Calculated properties

Formula & Symmetry & Case & Method & Remark & Result \\
\hline
near-interface V_N–H defect in the HfO$_2$/GaN(0001) stack & - & depth 1.5 Å in the GaN, Ga-polar (0001) face against HfO$_2$, interface 1 & HSE06 hybrid DFT & one site in one model; the defect moves or rebonds away from this site; includes a wider rearrangement of the stack; not checked against measurements & binding energy of H relative to a free H atom (positive if bound), charge state +1 before and after binding 0.43 eV \\
a-In-Ga-O (cation ratio In:Ga = 1:1) & - & In atom (bonded to 6 O; 3.79 Å from the defect) at an O vacancy with one H 2.1 Å away (charge -1; as H on metal; the missing O was bonded to 2 In and 1 Ga; the metals nearest to the vacant site are Ga at 1.6 Å, In at 2.0 Å, In at 2.2 Å, In at 3.7 Å and Ga at 3.7 Å) & r2SCAN meta-GGA & not checked against measurements; a learned potential made the glass; it may ionize in a larger cell; metals trap two of the electrons, and in HSE06 such forms are almost never as stable as charge +1; without the cell's charged background, about 0.2 eV higher per unit of positive charge; with the core hole its sign may differ & initial-state In 1s core-level binding energy shift relative to the In average in the defect-free film 0.03 eV; initial-state In 1s core-level shift (CLS) from the same atom's binding energy in the pristine structure -0.10 eV \\
otherwise H-covered Si(001)-2×1 & - & reaction SiH2Br2(g) → SiH2Br* + Br* (dissociative adsorption) at neighbouring atoms of two dimers in one row (bare Si and bare Si), 2.36 nm² cell & r²SCAN+rVV10 & this method missed its lab check on barriers; a barrierless path may exist & activation energy with respect to the adsorbed reactant 0.00 eV; apparent activation energy (TS relative to the separated reactants) -0.42 eV; reverse reaction barrier 2.20 eV; overall activation energy, largest rise from any state to a later one 0.00 eV \\
B3 AlP & - & Sn$_\text{Al}$ defect, q = +1 & HSE06 (partly with r²SCAN force constants) + T-matrix & not checked against measurements; the defect's scattering is probably a little low; a charged defect's resonance can depend on the cell's size & lowest frequency of resonant phonon scattering, identified from phase shifts, sharp or broad 2.7 THz \\
H/Ge(111) at a coverage of one H on every top-layer Ge atom & - & etch step (*Ge)2GeF2 + H2O(g) → (*Ge)GeF2(OH) + *GeH (H2O breaking the Ge-Ge back bond; once the site has reacted with 1 HF), 1.25 nm² slab model & transition-state theory on RPBE//r²SCAN+rVV10 & r2SCAN+rVV10 missed its lab check on barriers & log10(r/s⁻¹) for barrier crossing per vacant site from the gas at 1 Torr and 25 °C -22.8; log10(r/s⁻¹) for barrier crossing per vacant site from the gas at 1 Torr and 250 °C -12.1; log10(r/s⁻¹) for barrier crossing per vacant site from the gas at 1 Torr and 600 °C -6.2 \\
wurtzite AlN & P63mc & Zn on Al's site next to a vacancy of Al, charge 0, spin 1, about Cs symmetry & r²SCAN on HSE06 geometries & the ground state is unsure; may be spin-contaminated & combined contribution of all aluminum atoms to the net spin magnetisation 0.01 electrons; combined contribution of all nitrogen atoms to the net spin magnetisation 2.01 electrons; combined contribution of all zinc atoms to the net spin magnetisation -0.02 electrons \\
a-In-Ga-O (cation ratio In:Ga = 1:5) & - & Ga atom (bonded to 4 O; 3.38 Å from the defect) at an O vacancy (charge +2; the missing O was bonded to 3 Ga; nearest metals Ga at 1.4 Å, Ga at 2.2 Å, Ga at 2.4 Å, Ga at 3.4 Å and Ga at 3.5 Å) & r2SCAN meta-GGA & not checked against measurements; a learned potential made the glass; the structure isn't a minimum in HSE06; includes a lasting rearrangement of the glass; without the cell's charged background, about 0.2 eV higher per unit of positive charge; with the core hole its sign may differ & initial-state Ga 1s core-level binding energy shift relative to the Ga average in the defect-free film 0.33 eV; initial-state Ga 1s core-level shift (CLS) from the same atom's binding energy in the pristine structure 0.56 eV \\
non-crystalline SiO$_2$ with 4.1 F atoms per square nanometre & - & ligand transfer F* + CCl4 → Cl* + CFCl3, which hands Cl to a top Si atom (originally bonded to 3 O and 1 F), A = 1.45 nm² per surface cell & HSE06-D3(BJ)//r²SCAN+rVV10 with a ωB97M-V cluster correction & not checked against measurements; one patch of a glass that a learned potential made; the surface is metastable, as it has a lower form & ΔE$_{ads}$ before reaction (negative if bound) -0.56 eV; net reaction energy including product desorption, relative to the separated reactants 0.31 eV; reaction energy from the separated reactants to the adsorbed products, before desorption 0.11 eV; ΔE$_{des}$ of the gaseous product 0.20 eV \\